DFT results

PBEsol predicts that Pb3PtLa (space group #107) (remark: doubtful: the cell is unstable against strain in DFT) has an elastic tensor component C11 of 76.98 GPa, an elastic tensor component C12 of 63.02 GPa, an elastic tensor component C13 of 53.68 GPa, an elastic tensor component C33 of 81.19 GPa and an elastic tensor component C44 of -45.40 GPa. BEEF-vdW gives Ir7Mo (space group #225) a mean atomic volume of 15 Å3/atom. SCAN+rVV10 gives CrWN2 (space group Pmm2) a mean atomic volume of 9 Å3/atom. r2SCAN gives Mo3Nb2Ti (space group #65) a density of states N(E) averaged over approximately E_F ± 0.2 eV of 1.051 states/eV per atom.